* shorted FeCAP made of (001)-oriented Pca21 Hf0.5Zr0.5O2 and (111)-oriented, titanium-terminated TiN electrodes, 8 cation planes thick, ordered alloy, rock-salt TiN strained to fit the film, abrupt single-domain model, polarization counted from cubic fluorite, with V in place of all the outermost cations and 1/2 O added for each outermost cation at its top interface, polarized toward the top interface: r²SCAN+rVV10 (remark: not checked against measurements; sensitive to spin; the reference film became distorted at an interface) change in electron barrier height at the top interface relative to the stoichiometric interface 1.52 eV
* bixbyite In2O3 in Ia-3, No. 206, Cd_{In} defect, charge +1, spin 1, on the In site with 6 O at a mean 2.19 Å, about C2 symmetry, nucleus: In with 6 O at 2.15 to 2.27 Å, 2.27 Å from the atom with the most spin, mean of 2 alike: PBEsol on HSE06 geometries (remark: a lower, rearranged state exists; the isotropic part lacks core polarization) isotropic hyperfine coupling constant a_iso for ¹¹⁵In -36.0 MHz, axial component of the ¹¹⁵In hyperfine tensor, (A∥ − a_iso)/2 -0.47 MHz
* amorphous InGaZnO_x (In/Ga/Zn molar ratio 1/3/6), O vacancy holding one H (charge 0; as H on metal; the missing O was bonded to 1 Ga and 3 Zn; nearest metals Zn at 1.6 Å, Ga at 1.8 Å, Zn at 2.2 Å, Zn at 2.7 Å and Zn at 3.5 Å): HSE06 on r²SCAN geometries (remark: not checked against measurements; a learned potential made the glass; this form is never the stable one in HSE06) rms width of the whole ESR spectrum from In, Ga and H hyperfine coupling 64.0 mT, overall ESR hyperfine broadening from In, Ga and H nuclei (standard deviation σ, single dominant nucleus excluded) 18.6 mT, normalized participation ratio of the spin density (~150-atom cell) 0.041
* TiSi2 in Cmcm, Cr on Si's site, the lowest of the inequivalent sites: r2SCAN QTAIM atomic charge q(Cr) 0.44 e, local magnetic moment on Cr 3.18 μ_B, V_rel 2.8 Å3, shortest Cr-Si interatomic distance 2.50 Å, shortest Cr-Ti interatomic distance 2.71 Å
* parallel bilayer of CdBr2 in AbC CaB stacking, stacking order: bottom → top, anions: uppercase: HSE06-D3(BJ) on r²SCAN+rVV10 geometries (remark: not checked against measurements; sensitive to the layer spacing, which this method didn't relax) total energy referenced to the AbC AbC stacking order 81.36 meV per unit cell
* Ir3 Li1 in Imm2, No. 44, (111) single crystal, transport along [10-1], fully diffuse surface scattering (p = 0): r²SCAN + a Boltzmann size-effect model (remark: not checked against measurements; its bulk resistivity comes from a calculation that missed its lab check) 295 K resistivity of a 5 nm-thick film 23.6 micro-ohm cm, 295 K resistivity of a 10 nm-thick film 19.6 micro-ohm cm, 295 K resistivity of a 20 nm-thick film 17.3 micro-ohm cm
* reaction Ru(dmbd)(CO)3* → Ru(dmbd)(CO)2* + CO* on Ru(0001) precovered with 7.5 NH per nm², 1.59 nm² cell, dmbd: 2,3-dimethylbutadiene: rev-vdW-DF2 (remark: this method missed its lab check on clean surfaces' barriers; the layer has a lower arrangement that the search missed) saddle-point energy with respect to the gaseous reactant -2.82 eV, transition-state destabilisation relative to the clean surface, both energies referenced to the gas (positive = less stable) 0.75 eV
* reaction Al(Me-amd)(C2H5)* → Al(Me-amd)* + C2H5* on Al-terminated NiAl(100), Me-amd: N,N'-dimethylacetamidinate: harmonic transition-state theory on optB88-vdW//rev-vdW-DF2 (remark: the same calculation in rev-vdW-DF2 missed its lab check on barriers; the barrier may be too low, as DFT didn't follow the whole path) log10 k_f(200 °C) in s⁻¹ 0.5, log10 k_f(300 °C) in s⁻¹ 2.5, log10 k_f(400 °C) in s⁻¹ 3.9, log10 of the reverse reaction rate per site in s⁻¹ at unit coverages and 300 °C 2.7
* O_i defect in amorphous In-Ga-Zn oxide, cation ratio In:Ga:Zn = 2:1:3, at a site where it rests at charge 0 as a peroxide ion, with O bonded to Ga at 1.91 Å, In at 2.38 Å, and O bonded to Zn at 2.01 Å, Zn at 2.02 Å, Zn at 2.15 Å, Fermi level at the conduction band minimum, against ½O2: HSE06 (relaxed in HSE06) (remark: a learned potential made the glass; not checked against measurements, and a related check on crystals missed; one site in one model; includes a lasting rearrangement of the glass) defect formation energy E^f[X^q] for q = -2 -0.73 eV
* fluorinated monoclinic HfO2(001) surface with 7.6 bridging fluorine atoms per square nanometre, recoil ejection of Hf from the surface, kick along the outward normal to the Hf atom, which has 4 Hf-O and 2 Hf-F bonds to the surface and lies 1.13 Å below the highest atom, 1.06 nm² cell at 0 K, one trajectory after a recoil of 17.35 eV, the departing fragment being the kicked atoms with any ligands that hung on them, less any that have broken away: r²SCAN molecular dynamics (remark: may be off, as the trajectory didn't conserve energy well) rise of the departing fragment at a time of 138.08 fs 3.51 Å, rise of the departing fragment at a time of 181.38 fs 4.01 Å, rise of the departing fragment at a time of 225.27 fs 4.52 Å, rise of the departing fragment at a time of 278.78 fs 5.01 Å, rise of the departing fragment at a time of 330.17 fs 5.52 Å, rise of the departing fragment at a time of 371.67 fs 6.03 Å
* amorphous Ga-Zn oxide (Ga:Zn = 1:5), O atom (neighbours Ga at 1.88 Å (which has 4 O), Zn at 1.95 Å (4 O), Zn at 1.99 Å (4 O), Zn at 2.24 Å (5 O); 2.49 Å from the defect) at an O vacancy with one H 2.4 Å away (charge -1; as H on metal; the missing O was bonded to 4 Zn; the metals nearest to the vacant site are Zn at 1.6 Å, Zn at 1.6 Å, Zn at 1.8 Å, Zn at 2.3 Å and Zn at 3.2 Å): r²SCAN ΔSCF (remark: not checked against measurements; a learned potential made the glass; the structure isn't a minimum in HSE06; it may ionize in a larger cell; metals trap two of the electrons, and in HSE06 such forms are almost never as stable as charge +1; without the cell's charged background, about 0.2 eV higher per unit of positive charge) O 1s core-level shift (CLS) from the mean O binding energy in the pristine film 0.16 eV
* aqueous conversion of [Ce(C6H5O3)(H2O)6]²⁺ (dodecahedral, doublet, ligand bound by 1 carbonyl O and 1 phenolic O) to [Ce(C6H5O3)(H2O)7]²⁺ (dodecahedral, doublet, ligand bound by 1 phenolic O), balanced by liquid water; ligand, in any protonation state: maltolate: r²SCAN-D4/SMD//B3LYP-D4 with no outer waters (remark: not checked against measurements; Ce's f orbital was held fixed, which can move it by several kJ/mol) ΔG°(25 °C) 19.3 kJ mol⁻¹
* B2 Nb1 in P6/mmm, No. 191, migration of the vanadium interstitial: optB86b-vdW on r²SCAN geometries (remark: not checked against measurements) migration barrier within the (001) plane 1.23 eV, E_m (3D) 1.97 eV, dissolution energy of V at the rate-limiting saddle point (reference: bulk vanadium) 9.06 eV, E_int − E_min, with E_int for the true interstitial and E_min for the lowest-energy form, on a host site 0.90 eV, direct interstitial hopping barrier (no intermediate substitutional configuration) 0.33 eV
* aqueous [TiCl5(H2O)]²⁻, octahedral, doublet: ωB97M-V/SMD//B3LYP-D4 with no outer waters IAO charge on Ti 1.05 e, IAO charge per coordinated Cl (avg.) -0.64 e, intrinsic atomic orbital (IAO) charge of the aqua ligand 0.13 e, net atomic charge of the most positive H from IAO population analysis 0.425 e, Ti atomic spin density 0.97
* second transition state in the aqueous cleavage of the Si-Si bond of SiF3-SiH2PH2 (a cluster model of phosphorus-doped silicon) by HF2⁻, 3 further explicit waters, etchant at 1 mol/L, associative path; at this point: Si-F forms and H transfer: ωB97M-V/SMD//B3LYP-D4 bond order (Wiberg) of the Si–Si linkage to the departing fragment 0.85, partial charge on the central Si from IAO population analysis 1.70 e, intrinsic atomic orbital (IAO) charge of the departing silicon 0.27 e, Wiberg index of the developing Si···F bond 0.15
* amorphous InGaZnO_x (In/Ga/Zn molar ratio 4/1/1), In atom (bonded to 5 O; 3.74 Å from the defect) at interstitial H (charge -1; as H on metal; nearest metals Zn at 1.7 Å, In at 1.8 Å, Ga at 2.8 Å, In at 3.3 Å and In at 3.4 Å): r2SCAN (remark: not checked against measurements; a learned potential made the glass; usually not the lowest form at this charge; without the cell's charged background, about 0.2 eV higher per unit of positive charge; with the core hole its sign may differ) initial-state ΔBE(In 1s) vs. the In mean in the defect-free film -0.03 eV, initial-state indium 1s core-electron binding energy minus that of the same atom without the defect 0.02 eV
* zirconium-doped wurtzite Zn0.67Mg0.33O (4.17% of the cation sites) with 4.17% compensating cation vacancies, stress-free, single Zn28Mg16Zr2O48 special quasirandom structure, collective polarization reversal through the hexagonal-BN-like intermediate: PBEsol (remark: not checked against measurements) energy barrier to polarisation reversal, ΔE_b 24.1 meV per formula unit, energy of the switched state relative to the initial state, with the dopant sites unchanged -2.0 meV per formula unit, P_s along c (ΔP/2) 66.5 μC/cm2
* Mo_int inside the layer in free-standing MoSi2N4 monolayer: rev-vdW-DF2 (remark: the same atoms are lower as another defect; not checked against measurements) formation energy of the neutral defect relative to bulk bcc Mo 8.01 eV
* C in Fd-3m, S on C's site next to interstitial H, charge -1, Cs symmetry, local vibrational mode: the 2nd highest of 3, a bend or wag of H across its bond to S: RPBE at r²SCAN's lattice wave number within the harmonic approximation 1959 1/cm
* layer of SiO2 on top of Si3N4, O atom (bonded to 2 Si at 1.61 Å with an angle of 149°; 4.4 Å from the defect's centre; 3.8 Å into the amorphous SiO2 from the interface) at a Si dangling bond (backed by two N and one O) with added O (charge -1; 0.1 Å into the amorphous Si3N4 from the interface) in a stack: HSE06 ΔSCF (remark: atoms' shifts narrowly missed their lab check; one small model of the interface; a lower structure may be missing) O 1s chemical shift from the average binding energy in the bulk-like region of the amorphous SiO2 in the absence of the defect -0.51 eV
* TMS-functionalized α-cristobalite SiO2(101) with 2.4 O-TMS and 2.4 OH per nm², C atom (in a molecule with no bond to the surface; bonded to 2 H, C and Si) of intact adsorbed Si(nPr)(OMe)3, coverage 0.61 × 10¹⁴ cm⁻²: HSE06 ΔSCF on r²SCAN+rVV10 geometries (remark: its lab check passed, but had no case like this; one of several forms of this termination) E_B(C 1s) (adsorbate-free surface E_vac = 0, calibrated to one experimental line) 289.52 eV
* reaction ZrCpCl* → Zr(Cp)* + Cl* on Al-terminated D023-ZrAl3(110): r²SCAN+rVV10//rev-vdW-DF2 (remark: the same calculation in rev-vdW-DF2 missed its lab check) intrinsic activation energy of the surface step, from the adsorbed reactant 0.61 eV
* Al7 B1 N8 in Cm, No. 8, Pt_{B} defect, ordered phase of the alloy: r2SCAN nearest-neighbour distance d_NN of Pt (neighbour: N), charge +3 1.95 Å, off-center displacement of Pt (charge state +3) 0.29 Å, nearest-neighbour distance d_NN of Pt (neighbour: N), charge +2 2.01 Å, off-center displacement of Pt (charge state +2) 0.31 Å, nearest-neighbour distance d_NN of Pt (neighbour: N), charge +1 2.06 Å, off-center displacement of Pt (charge state +1) 0.27 Å
* orthorhombic PbZrO3, Ru_{i} defect, growth conditions chosen to minimise the dopant's formation energy, Ru chemical potential 0 eV referenced to the element: r²SCAN with HSE06 band edges (remark: a lower state may be missing; not checked against measurements) defect formation energy at the valence band maximum (q = +4) -4.12 eV, defect formation energy at the valence band maximum (q = +3) -2.76 eV, defect formation energy at the valence band maximum (q = +2) -1.43 eV, defect formation energy at the valence band maximum (q = +1) 0.63 eV, defect formation energy at the valence band maximum (q = 0) 3.13 eV, defect formation energy at the valence band maximum (q = -1) 6.59 eV